We ran PBE on Ru2ZrSn (space group Fm-3m) and found that its shear modulus is 102 GPa and its Young's modulus is 260 GPa.
We ran PBE on copper beryllium sulfide (Cu2Be4S3) (space group P-4m2) and found that its shear modulus is 36 GPa and its Young's modulus is 96 GPa.
When vanadium molybdenum gallium carbide (V3Mo2GaC4) (space group P6_3/mmc) is calculated with r²SCAN, the shear modulus is 172 GPa and the Young's modulus is 423 GPa.
We ran r²SCAN+rVV10 on cesium niobium technetium sulfide (Cs2Nb3Tc3S6) (space group Pm) and found that its shear modulus is 19 GPa and its Young's modulus is 50 GPa.
When thallium mercury selenide (Tl2HgSe4) (space group Cmc2_1) is calculated with r²SCAN+rVV10, the shear modulus is 13 GPa and the Young's modulus is 34 GPa.
We ran r²SCAN on CsRbNb2O6 (space group P-1) and found that its shear modulus is 15 GPa and its Young's modulus is 39 GPa.
We ran r²SCAN on cesium magnesium antimonide (CsMgSb) (space group P4/nmm) and found that its shear modulus is 12 GPa and its Young's modulus is 31 GPa.
We ran r²SCAN on tantalum copper silicide (TaCuSi2) (space group P4/nmm) and found that its shear modulus is 112 GPa and its Young's modulus is 278 GPa.
When cesium lead cadmium telluride (Cs2PbCdTe4) (space group I-42m) is calculated with r²SCAN+rVV10, the shear modulus is 10 GPa and the Young's modulus is 25 GPa.
When KMo3Te3 (space group P63/m) is calculated with r²SCAN+rVV10, the shear modulus is 23 GPa and the Young's modulus is 56 GPa.
When Ti6Si2B (space group P-62m) is calculated with PBE, the shear modulus is 103.4 GPa and the Young's modulus is 252 GPa.
When MgNiPt2O6 (space group Cmmm) is calculated with r²SCAN+U, the shear modulus is 80.5 GPa and the Young's modulus is 215 GPa.
We ran r²SCAN on yttrium thallium nitride (Y2TlN) (space group P6_3/mmc) and found that its shear modulus is 53 GPa and its Young's modulus is 133 GPa.
When barium cobalt nitride (BaCoN) (space group P4/mmm) is calculated with r²SCAN+rVV10, the shear modulus is 41 GPa and the Young's modulus is 106 GPa.
When rubidium aluminum titanium oxide (RbAlTi2O6) (space group C2/m) is calculated with r²SCAN+rVV10, the shear modulus is 35 GPa and the Young's modulus is 90 GPa.
We ran PBE on praseodymium cobalt silicide (PrCoSi3) (space group I4mm) and found that its shear modulus is 70 GPa and its Young's modulus is 175 GPa.